Simulation summary

crystal  case  theory  remark  result
2H-AlN  complex of a missing aluminum atom and oxygen at the nitrogen position, charge -1, spin 1/2, about C1 symmetry, nucleus: Al with 4 N at 1.87 to 1.89 Å, 1.88 Å from the atom with the most spin  HSE06  the sign means little, as η is near 1  quadrupole coupling eQVzz/h of ²⁷Al 3.65 MHz; field-gradient asymmetry η 0.96
sapphire (Al2O3)  iron in an interstitial position, charge -1, spin 1/2, about C1 symmetry, nucleus: Al with 4 O at 1.78 to 2.20 Å and 1 Fe at 2.14 Å, 2.14 Å from the atom with the most spin  DD-PBE0 on HSE06 geometries  this charge is never the stable one  quadrupole coupling eQVzz/h of ²⁷Al -20.1 MHz; net spin on the atom (in its Voronoi cell) -0.097 electrons